Computed values

Formula	Symmetry	System	Method	Elastic strain energy [meV atom⁻¹]	Uniaxial tensile stress (negative in compression) [GPa]
rhombohedral Zn2Mg3S3Se2	No. 160	-2.25% uniaxial strain parallel to [1-100]	PBEsol	2.179	-1.355